Computed values

1. ordered Hf₀.₄Zr₀.₆Se₂ (C2/m, No. 12), two-dimensional (2D) nanosheet, thickness 1 layer: HSE06+D3 calculated band gap 1.21 eV
2. titanium vanadium carbide TiVC₂, (112̄0)-oriented slab, around 7 Å in thickness, indices relative to the ordered structure's axes, outermost V exchanged for W: HSE06 hybrid DFT calculated band gap 0.00 eV
3. intermetallic CaMgYZn (P4mm, No. 99): DFT (PBEsol) calculated band gap 0.00 eV
4. vanadium tin selenide V₂Sn₃Se₁₀ (C2/m, No. 12): rVV10 calculated band gap 0.00 eV
5. GeBi₂S₂Te₂ (R3m, No. 160), two-dimensional (2D) nanosheet, thickness 1 layer: HSE06 hybrid DFT calculated band gap 1.23 eV
6. intermetallic RhCu₅ (010) surface (C2/m, No. 12), 3.6 Å thick: HSE06 hybrid DFT calculated band gap 0.00 eV
7. intermetallic Au₂Al, (001)-oriented slab, ~11 Å thick, outermost Au replaced by Cu: WC+SOC calculated band gap 0.00 eV
8. intermetallic CaPt₂Ga₂ (100) surface (P4/nmm, No. 129), 8.2 Å thick: HSE06 hybrid DFT calculated band gap 0.00 eV
9. intermetallic Y₂ScIn₂ (100) surface (P4/mbm, No. 127), 11.7 Å thick: r²SCAN+D3(BJ) calculated band gap 0.00 eV
10. intermetallic Y₆Zn₅Al (Cmmm, No. 65): HSE06 hybrid DFT calculated band gap 0.00 eV
11. InSn (P-6m2), (11-20) surface, 19.4 Å film: HSE06 hybrid DFT calculated band gap 0.00 eV; vs observed: bulk InSn (phase not stated): band gap 0 eV (a metal, no gap)
12. cadmium mercury telluride Cd₅HgTe₆ (C2, No. 5): r²SCAN+D3(BJ) calculated band gap 0.85 eV